{"compound": "amorphous SiO2 with 4.1 OH per nm²", "system": "reaction MoF6 → MoF5* + F* at a full inhibitor layer of (dimethylamino)trimethylsilane (bound by SiMe3(NMe2) + H* → SiC3H9* + C2H7N; 2.8 per nm²), less one molecule per cell,, 1.45 nm² cell, gas at 10 Pa", "method": "transition-state theory on r²SCAN+rVV10", "remark": "not checked against measurements; an unconfirmed saddle; one patch of a glass that a learned potential made; the product can fall back, so it assumes a further step that takes 1 s; the slab has a lower form; with estimated vibrations", "log10(net TOF / s⁻¹) at 250 °C, without competing reactions": -6.2, "log10(net TOF / s⁻¹) at 400 °C, without competing reactions": -7.8, "log10(net TOF / s⁻¹) at 550 °C, without competing reactions": -8.8}